Computed values

With r²SCAN, we obtain for the (10-11) surface of LaRh3Ga2 [P6/mmm] a surface energy of 1.71 J/m2.

With r²SCAN, we obtain for a Hg8Cd7PtO16(130) slab [C2/m, No. 12] (remark: may be polar) a surface energy of 0.58 J/m2.

With r²SCAN, we obtain for an IrZn16Sn15As24N8(100) slab [P1, No. 1] a surface energy of 0.69 J/m2.

Calculations on a MgHf3N4(021) slab [Cmmm, No. 65] with r²SCAN yield a surface energy of 1.59 J/m2.

With r²SCAN, we obtain for a Sr3PbNiO6(01-12) slab [R-3c, No. 167] a surface energy of 0.58 J/m2.

Calculations on an AgFeV2O7(-111) slab [P-1, No. 2] with r2SCAN+U yield a surface energy of 0.48 J/m2.

Calculations on a Ba16Ag8Sc7GaO32(111) slab [I4/mmm, No. 139] with r²SCAN yield a surface energy of 0.89 J/m2.

Calculations on a V3Cr2(107) slab [I4/mmm, No. 139] with r²SCAN yield a surface energy of 2.73 J/m2.

With r2SCAN+rVV10, we obtain for a Bi4GeSe7(10-13) slab [P-3m1, No. 164] a surface energy of 0.45 J/m2.

Calculations on the (001) surface of RbSb [P21/c] with r2SCAN+rVV10 yield a surface energy of 0.25 J/m2.

With r2SCAN+rVV10, we obtain for the (211) surface of Bi5S8 [F-43m] a surface energy of 0.32 J/m2.

Calculations on a VFe2Be(210) slab [Fm-3m, No. 225] with r²SCAN yield a surface energy of 2.50 J/m2.